{"compound": "ringwoodite (Mg2SiO4)", "system": "-1% (001) biaxial strain", "method": "PBEsol", "remark": "doubtful", "hole mass (harmonic mean over directions) [m_e]": 8.170}